Calculations on Al(C2H5)F(ads) on IrAl(110) with Al/Ir termination with r2SCAN+rVV10//rev-vdW-DF2 (remark: the same calculation in rev-vdW-DF2 missed its lab check) yield a formation energy (against Al(s), CH4(g), HF(g) and H2(g)) of -2.15 eV.
With r²SCAN, we obtain for an O atom (bonded to 2 In and 2 Zn; to 2 In and 1 Zn without the defect; 3.00 Å from the defect) at an O vacancy holding two H (charge 0; as two H on metals; the missing O was bonded to 2 Ga and 2 Zn; nearest metals Ga at 1.8 Å, Zn at 2.1 Å, Ga at 2.7 Å, Zn at 2.7 Å and Zn at 3.6 Å) in amorphous InGaZnO4 of low density (5.24 g/cm³) (remark: not checked against measurements; a learned potential made the glass; includes a lasting rearrangement of the glass; with the core hole its sign may differ) an initial-state O 1s binding-energy shift (relative to its element's mean in the defect-free film) of 0.01 eV and an initial-state O 1s binding-energy shift (relative to the same atom without the defect) of 0.57 eV.
Calculations on WC-type molybdenum phosphide with r2SCAN + SOC + Boltzmann transport (remark: the same calculation in r2SCAN missed its lab check) yield a phonon-limited resistivity at 673 K (along a) of 31.3 μΩ cm, a phonon-limited resistivity at 673 K (along c) of 23.7 μΩ cm and a phonon-limited resistivity at 673 K (averaged over directions) of 28.3 μΩ cm.
With r2SCAN ΔSCF on r2SCAN+rVV10 geometries, we obtain for a C atom (in C8H10O2Ru; bonded to 3 C and Ru; one of 2 alike) of the adsorbed product of the step Ru(dmbd)(CO)3 → Ru(dmbd)(CO)2* + CO* (dmbd = 2,3-dimethylbutadiene) on bare Mo(110) slab (surface coverage 0.89 nm⁻²) (remark: its lab check passed, but had no case like this; the product may have lower forms; a charge-transfer final state, so the main line may lie higher) a core-level C 1s binding energy (from the Fermi level, calibrated to one measured line) of 284.65 eV.
With HSE06 ΔSCF on r2SCAN+rVV10 geometries, we obtain for an O atom (in C4H11O2Si; bonded to C and Si; accepting an H bond from O) of the adsorbed product of the step O-Si(nPr)(OMe)2* + H2O → O-Si(nPr)(OH)(OMe)* + MeOH (earlier: Si(nPr)(OMe)3 binds at O-H and loses OMe as MeOH) on (101)-oriented α-cristobalite SiO2 with a single-silanol surface concentration of 4.9 × 10¹⁴ cm⁻² (surface coverage 0.61 nm⁻²) (remark: its lab check passed, but had no case like this; the product may have lower forms) a core-level O 1s binding energy (from the vacuum level of the adsorbate-free surface, calibrated to one measured line) of 538.08 eV and a core-level O 1s binding-energy shift (relative to the substrate's own line) of 0.13 eV.
With rev-vdW-DF2, we obtain for a 3-atom Fe cluster on graphene (lowest form found, unreacted with the surface) (remark: the same calculation in r2SCAN+rVV10 missed its lab check) a binding energy per atom against isolated adatoms (positive if bound) of 1.37 eV, an energy to detach one atom as an isolated adatom of 2.38 eV, an energy per atom relative to the bulk metal of 2.80 eV and a binding energy per atom against free atoms (positive if bound) of 2.23 eV.
Calculations on the elementary step C2H6* → C2H5* + H* at the Co/Si-terminated (110) surface of CoSi2 with r2SCAN+rVV10//rev-vdW-DF2 (remark: the same calculation in rev-vdW-DF2 missed its lab check) yield an activation barrier from the adsorbed reactant of 0.96 eV and an energy of the transition state relative to the gas-phase reactant of 0.65 eV.
Calculations on the aqueous oxidation of the Ge-H bond of GeH(SiH3)(OH)-H (a cluster model of SiGe) by H2O2 (3 further explicit waters, etchant at 1 mol/L, one-step oxidation) with ωB97M-V/SMD//B3LYP-D4 (remark: this method missed its lab check; the change with temperature is unreliable; B3LYP-D4 and ωB97M-V disagree, so the saddle may be misplaced; probably too high, as this functional overestimates saddles with a long O-O bond; ωB97M-V's barriers for Ge and SiGe are far above those from measured etch rates) yield a Gibbs energy barrier at 80 °C (largest rise from the reactants or any minimum reached first) of 172.1 kJ/mol and a log10 of the Eyring rate per bond in s⁻¹ (80 °C, 1 mol/L of etchant) of -12.6.
Calculations on hexagonal wurtzite AlN containing indium on 8.33% of cation sites, arranged as whole columns along [0001] (Al44In4N48 cell at its equilibrium lattice parameters) with LDA (remark: the same calculation in HSE06 missed its lab check) yield a calculated band gap (counting any defect levels) of 3.69 eV.
Calculations on the reaction CH3NC(CH3)NCH2* + O* → CH3NC(CH3)NCH* + OH* on Ru(10-15) with harmonic transition-state theory on optB88-vdW//rev-vdW-DF2 (remark: the same calculation in rev-vdW-DF2 missed its lab check on barriers) yield a log10 of the forward rate constant in s⁻¹ (200 °C, per site at unit coverages) of -4.0, a log10 of the forward rate constant in s⁻¹ (300 °C, per site at unit coverages) of -1.1, a log10 of the forward rate constant in s⁻¹ (400 °C, per site at unit coverages) of 1.0 and a log10 of the backward rate constant in s⁻¹ (300 °C, per site at unit coverages) of 2.6.
With r²SCAN, we obtain for sulfur-site nitrogen in molybdenite (molybdenum disulphide) (P6_3/mmc, hexagonal) (polytype 2H, measured unit-cell dimensions, charge q = -1) (remark: such values missed their lab check, which had only other elements) an initial-state Mo 3d binding-energy shift from the perfect crystal (mean over 3 atoms 2.0 Å from the defect's centre) of -0.41 eV, an initial-state S 2p binding-energy shift from the perfect crystal (one atom 2.7 Å from the defect's centre) of -0.55 eV, an initial-state S 2p binding-energy shift from the perfect crystal (mean over 6 atoms 3.2 Å from the defect's centre) of -0.49 eV, an initial-state Mo 3d binding-energy shift from the perfect crystal (mean over 3 atoms 3.8 Å from the defect's centre) of -0.38 eV, an initial-state S 2p binding-energy shift from the perfect crystal (mean over 2 atoms 4.0 Å from the defect's centre) of -0.18 eV and an initial-state S 2p binding-energy shift from the perfect crystal (one atom 4.1 Å from the defect's centre) of -0.42 eV.
With B2GP-PLYP-D3(BJ)//ωB97X-D3(BJ), we obtain for the gas-phase dissociative ionization e⁻ + Si(NMe2)3(OH) → Si(NMe2)2(OH)⁺ + NMe2 + 2 e⁻ (remark: not checked against measurements) a thermochemical threshold energy at 0 K of 9.58 eV.